EAM (force field) gives rhombohedral Co₃Cu₄ intermetallic (R3) a c44 of 51.42 GPa, a highest zone-center phonon frequency of the computed cell of 275.2 1/cm, a Hill-averaged Poisson ratio of 0.300, a longitudinal acoustic velocity (polycrystalline average) of 4.867 km/s, an isotropic aggregate VS of 2.600 km/s and a Debye temperature from elastic constants of 383.1 K.
hybrid DFT (HSE06) predicts that the (001) surface of GdPd2Si (Pnma) (8.3 Å film) has a net spin moment of 1.8 Bohr magnetons per atom.
DFT (PBEsol) predicts that the (112̄0) rhombohedral LaTlSeTe surface (R3m) (8.9 Å thick layer) has an electron affinity (EA) of 2.9 eV.
DFT (PBEsol) gives a slab cut parallel to the (001) plane of hafnium vanadium oxide (HfVO₄) (~10 Å thick ({110} of the parent tetragonal lattice), outermost O replaced by S) a density of states N(E) averaged over approximately EF ± 0.2 eV of 0.476 states/eV per atom, a spin polarization near the Fermi level of 92.23 % and a maximum site-projected spin moment of 1.331 μB.
hybrid DFT (HSE06) gives the (110) face of tetragonal nickel silver silicide (Ni₂AgSi) (P4/mmm) (9.7 Å thick layer) a calculated bandgap of 0.0 eV.
DFT (LDA) predicts that the (112̄0) face of trigonal YScAu₂Ga₂ intermetallic (P3̄m1) (8.8 Å thick layer) has a density of states N(E) averaged over approximately EF ± 0.2 eV of 0.650 states/eV per atom.
DFT (r2SCAN) predicts that a nanosheet of monoclinic zirconium molybdenum selenide (ZrMoSe₄) (Cm) (1L) has an ionization potential (IP) of 6.0 eV.
DFT (LDA) predicts that tetragonal Cr₂PtRh₅ intermetallic (P4/mmm) (far configuration) has a density of states N(E) averaged over approximately EF ± 0.4 eV of 1.057 states/eV per atom, a spin polarization near the Fermi level of 38.36 %, a net magnetic moment of the simulation cell (spin only) of 5.541 μB and a maximum site-projected spin moment of 1.721 μB.
hybrid DFT (HSE06) gives the (001) face of triclinic LiCdBO₃ (lithium cadmium borate) (P1̄) (16.5 Å thick layer) an ionization potential (IP) of 6.9 eV.
PET-OMat-S (machine-learned potential) predicts that a Re dopant on a Mn site (ReMn) in tetragonal TiNbMnRu intermetallic (P4mm) (substitution level 1/8) has a ΔE_sub of -0.1 eV.
vdW-DF-cx predicts that ScPt5 (P6/mmm) has a density of states N(E) averaged over approximately EF ± 0.4 eV of 0.720 states/eV per atom.
hybrid DFT (HSE06) gives an As dopant on a Ge site (AsGe) (site 1 of 4) in monoclinic lanthanum yttrium nickel germanide (LaYNi₂Ge₄) (C2) (substitution level 1/16) a density of states N(E) averaged over approximately EF ± 0.4 eV of 0.319 states/eV per atom.
DFT (PBEsol) gives a neutral As vacancy defect (VAs) (site 2 of 2) in monoclinic Al₄NAs₃ (C2) (48-site supercell) a density of states N(E) averaged over approximately EF ± 0.4 eV of 0.165 states/eV per atom.
DFT (PBEsol) gives hexagonal calcium nickel indium germanide (Ca₃NiIn₃Ge₂) (P6̄2m) an E_f of -0.5 eV/atom.
hybrid DFT (HSE06) gives a neutral Sn-on-Se antisite (next to 1 In and 5 Sn) in InSn3Se4 (P4/mmm) (32-atom cell, from the pure elements) (remark: doubtful: it includes the strain energy of another functional's geometry) a ΔEf of 1.7 eV.
r2SCAN+D3(BJ) gives monoclinic AsPTe₃ (C2/m) (remark: doubtful: the cell and its end members may not have kept one structure) a ΔE_mix vs. R3̄m As₂Te₃ and R3̄m P₂Te₃ of 6.582 meV per atom.